Calculated properties

U$_2$Ni$_3$Al [P6$_3$/mmc, #194], +2.4% strain applied along the [11$\bar{2}$0] axis
functional: DFT (PBEsol)
magnetic moment: 0.38 μ_B/atom

K$_2$SF$_2$Cl$_4$ [I4/mmm, #139]
functional: TPSS
V/N: 25.2 Å³/atom

LaLuTa$_2$N$_4$O$_2$ [Fmm2, #42]
functional: DFT (PBEsol)
conduction-band effective mass: 0.43 mₑ

Zr$_2$Te [Cmcm, #63], (010) biaxial strain, ε = +1.5%
functional: r2SCAN+SOC
density of states within about 0.2 eV of the Fermi energy: 0.603 states/eV per atom

Cu2In [C2/m]
functional: MS-B86bl
remark: doubtful: it includes the strain energy of another functional's geometry
E − E(P63/mmc): -12.35 meV atom⁻¹

Li$_9$Mg$_2$CdO$_3$ [P$\bar{3}$m1, #164]
functional: r2SCAN meta-GGA
remark: doubtful
density of states within about 0.4 eV of the Fermi energy: 0.379 states/eV per atom

Fe$_9$CoPt$_2$ [C2/m, #12], +4.5% biaxial strain parallel to (001), zero out-of-plane strain
functional: EAM (force field)
ΔE vs. the undeformed cell: 63.00 meV atom⁻¹
average in-plane stress (σ$_{xx}$ + σ$_{yy}$)/2 (tensile > 0): 16.92 GPa

SrSn2Te3 [P-3m1]
functional: HSE12
remark: without LO-TO splitting
highest phonon wavenumber at q = 0 (without LO–TO splitting): 145 1/cm

ordered HfSe$_{0.5}$Te$_{0.25}$S$_{1.25}$ [Cm, #8]
functional: DD-r2SCANH
calculated lowest direct band-gap energy E$_{dir}$: 1.230 eV

K$_2$MnCl$_4$Br$_2$ [I4/mmm, #139], +2.4% strain applied along the [001] axis
functional: r2SCAN meta-GGA
remark: doubtful
direction-averaged hole mass m$_h$ (harmonic mean): 1.238 mₑ

LaFeIrSi$_2$ [C2, #5]
functional: optB88-vdW
remark: doubtful: it includes the strain energy of another functional's geometry
total-energy difference E − E(ordered I$\bar{4}$m2): -1.952 meV atom⁻¹

Ir$_2$CuAl$_4$ [R$\bar{3}$m, #166], (0001) biaxial strain, ε = +1%
functional: PET-OMAD-S (machine-learned potential)
ΔE vs. the undeformed cell: 2.802 meV atom⁻¹
average in-plane stress (σ$_{xx}$ + σ$_{yy}$)/2 (tensile > 0): 3.063 GPa